First-principles data

According to HSE06, ordered In₀.₅Ga₀.₅As (Pmc2₁, orthorhombic) has a calculated largest energy gap near the Fermi level of 0.687 eV and a calculated energy separation between the highest filled and lowest empty states of 0.687 eV. In experiments on In0.5Ga0.5As (alloy), the band gap is 0.8 eV (polycrystal, 100 K, direct, n = 5e16 to 2.5e18 cm-3, photoconductivity). According to r2SCAN+SOC, a neutral Ga-on-N antisite in Zr4GaPN2 (P-6m2) (32-atom cell) has a N(E) within ~0.4 eV of E_F of 0.281 states/eV per atom. At the r²SCAN level, the (0 0 1) Rb₂ZrCl₂I₄ surface (C2/m, monoclinic) (12.8 Å slab) shows an E_vac − E_CBM of 3.54 eV. At the r²SCAN level, a selenium-on-antimony substitution in In₇As₅Sb₂ (C2/m, monoclinic) (1 in every 4 substituted) shows a substitutional energy of -1.49 eV. At the PBEsol level, the (112̄0) Ga₂Al₂NP₃ surface (R3m, rhombohedral) (3.7 Å slab) shows an E_vac − E_CBM of 3.59 eV. At the optB88-vdW level, a free-standing 2D crystal of HfZr₂STe₅ (Cm, monoclinic) (1-layer slab) shows a N(E) within ~0.2 eV of E_F of 0.231 states/eV per atom. At the r²SCAN level, a sulfur-on-phosphorus substitution in NaCl-type InP (1 in every 16 substituted) shows a length of lattice vector a of 5.495 Å, an avg. dopant–NN distance (6 neighbors) of 2.785 Å and a relative change in volume per atom of 0.129 %. At the LDA level, intermetallic NbW (P4/nmm, tetragonal) shows a N(E) within ~0.2 eV of E_F of 0.598 states/eV per atom. At the HSEsol level, the (1 0 1) intermetallic V₃Cr₂Ru surface (P4/mmm, tetragonal) (11.0 Å slab) shows a work function of 3.89 eV. At the PBEsol level, Mg4Pt4Zn3In (P-43m) (remark: doubtful) shows a N(E) within ~0.4 eV of E_F of 0.375 states/eV per atom and a ΔE_mix vs. F4̄3m MgPtIn and F4̄3m MgPtZn of 20.20 meV/atom. According to MS-PBEl, Pd₄CoNi₃Ge₄ (palladium cobalt nickel germanide) (I4̄2m, tetragonal) (remark: doubtful: it includes the strain energy of another functional's geometry) has an E_form of -0.49 eV/atom. According to PBEsol, the (101̄0) surface plane of CaCu₂Ge (calcium copper germanide) (P6₃/mmc, hexagonal) (7.1 Å slab) (remark: doubtful: this method may have relaxed the cell to another structure than the given one) has a surface energy of 1.33 J/m^2. At the HSE06 level, the (010) surface of GaO (Immm) (9.9 Å film) shows a calculated minimum vertical band gap of 3.155 eV. According to r²SCAN, Na substituting for Ca in BaCaTe4 (P4/nbm) (1 in 8) has a substitutional energy of 1.87 eV. At the PBEsol level, the (1 0 0) CrB-type ZrSi surface (5.6 Å slab) shows a N(E) within ~0.2 eV of E_F of 0.750 states/eV per atom. According to SOGGA, a (100) film of LaAg2Zn2 (about 8 Å thick (on the ordered crystal's own axes), with Au for the outermost Ag) has a work function of 3.63 eV. At the r²SCAN level, Pd₆CuAs (palladium copper arsenide) (C2/m, monoclinic) shows a length of lattice vector a of 5.797 Å, a lattice parameter b of 5.795 Å and a c-axis length of 7.486 Å. At the r²SCAN level, a slab model of the (001) surface of intermetallic WAl (~11 Å thick, outermost Al replaced by Si) (remark: doubtful) shows a N(E) within ~0.2 eV of E_F of 0.502 states/eV per atom. According to PET-OMat-S (machine-learned potential), In2B2PAs3 (Cm) has a G_H of 38.80 GPa, a VRH Young's modulus of 99.56 GPa, a ν (Hill average) of 0.283, a H_V (empirical estimate) of 5.859 GPa, a longitudinal wave speed c_L in a polycrystal of 4.947 km s⁻¹ and a transverse acoustic velocity v_T in polycrystalline form of 2.722 km s⁻¹. At the LDA level, a neutral sulfur interstitial in HfSSe (P3m1, trigonal) (45-site supercell, all Δμ = 0 relative to the elemental phases) (remark: doubtful: it includes the strain energy of another functional's geometry) shows a defect formation enthalpy ΔH_f of 0.47 eV. At the HSE06 level, Mg₂Ge₂SbAs₃ (C2, monoclinic) shows a mean atomic volume of 26.1 Å3/atom. At the HSE06 level, a (010) film of TiRu3Al2 (about 13 Å thick ({110} on the underlying cubic axes)) shows a work function of 4.76 eV. According to r²SCAN, the (1 0 0) intermetallic IrPtNi₂Al₄ surface (I4mm, tetragonal) (4.1 Å slab) has a work function of 4.95 eV. According to SCAN+rVV10, a hafnium-on-zirconium substitution in ZrTa₂Si₂ (zirconium tantalum silicide) (P4/mbm, tetragonal) (1 in every 6 substituted) (remark: doubtful: it includes the strain energy of another functional's geometry) has a substitutional energy of -0.02 eV.